Within PBE, a Pb-on-Ga substitution in AlGa (Aem2, #39) (1 in 16) is found to have a mean dopant–neighbour distance over the 7 closest atoms of 3.232 angstrom and a relative change in volume per atom of 0.564 %.

Within r²SCAN, a Sc-on-La substitution (7-fold site) in La<sub>2</sub>O<sub>9</sub>SiTi<sub>2</sub> (C2/m, #12) (1 in 4) (remark: doubtful: the result may have an error that comes from the set-up or the analysis) is found to have a mean dopant–neighbour distance over the 7 closest atoms of 2.374 angstrom.